compound  symmetry  system  functional  remark  result
MgRhSb  F-43m, no. 216  (110)-oriented surface, 10.9 Å thick  HSE06  doubtful: it includes the strain energy of another functional's geometry  surface energy 1.04 J/m2
WZnAl2  I-4m2, no. 119  (100)-oriented surface, 7.4 Å thick  PBEsol  -  DOS within ~0.2 eV of EF 0.492 states/eV per atom